First-principles data

At the r²SCAN level, Na2LaBiTe4 (P2/m) shows a static dielectric constant ε0 of 32.7.
At the r²SCAN level, CsLiTeO4 (F-43m, #216) shows a static dielectric constant ε0 of 8.6.
According to GGA-PBEsol, Al2S2Se (Cc, #9) (on the lattice of Ga2S2Se) has a static dielectric constant ε0 of 9.1.
According to r2SCAN+D3(BJ)-ATM, the calcium bismuth titanium oxide CaBi2TiO6 (R3, #146) has a static dielectric constant ε0 of 36.0.